Calculated properties

According to DD-RSH-CAM, the Ti_i defect in alpha-aluminum fluoride (R-3c, no. 167) has a closest titanium–fluorine distance, charge state -3 of 2.06 angstrom.